When an Al dopant on a Ge site in PtSrBaGe (R3m) (1 out of 7) is calculated with r2SCAN+SOC, the substitutional energy is 0.31 eV.
We ran WC on B substituting for C in GeSiCSn (I212121) (1 in 8) (remark: doubtful: it includes the strain energy of another functional's geometry) and found that its substitutional energy is -0.34 eV.